DFT results

r²SCAN predicts that Ra(BF4)Cl (Pmn21) has a formation energy of -3.37 eV/atom.
r²SCAN predicts that CaMgCuAl (C2/m, #12) has a formation energy of -0.19 eV/atom.
r²SCAN predicts that ordered In0.5Ga0.5 (Pmmm, #47) has a formation energy of 0.10 eV/atom.
r²SCAN predicts that ZnGa2TeO6 (C2/c, #15) has a formation energy of -1.66 eV/atom.
r2SCAN+rVV10 predicts that BiIn2Te4 (I4/m, #87) has a formation energy of -0.30 eV/atom.
r2SCAN+rVV10 predicts that K2MgInCl6 (R-3m, #166) has a formation energy of -1.93 eV/atom.
r2SCAN+U gives ZnCrF5 (P21/c, #14) a formation energy of -2.81 eV/atom.
r2SCAN+rVV10 predicts that C11H15BF2 (P-1, #2) has a formation energy of -0.38 eV/atom.
r2SCAN+rVV10 gives BaAgPoF (P4/nmm) a formation energy of -2.08 eV/atom.
r²SCAN gives nickel digermanide (C2/m, #12) a formation energy of -0.03 eV/atom.
r²SCAN gives LaCm3(PO4)4 (Cm, #8) a formation energy of -3.17 eV/atom.
r²SCAN gives Na2(HF2)F2 (P2/m, #10) a formation energy of -2.17 eV/atom.
r2SCAN+U+rVV10 gives Cs2MoBr5Cl (Fmm2) a formation energy of -1.45 eV/atom.
r2SCAN+rVV10 gives NdSm3S6 (P21/m, #11) a formation energy of -2.40 eV/atom.
r²SCAN gives Mg3ZrTi2N6 (C2/m, #12) a formation energy of -1.55 eV/atom.
r2SCAN+rVV10 predicts that CuGaCOCl4 (P-1, #2) has a formation energy of -1.05 eV/atom.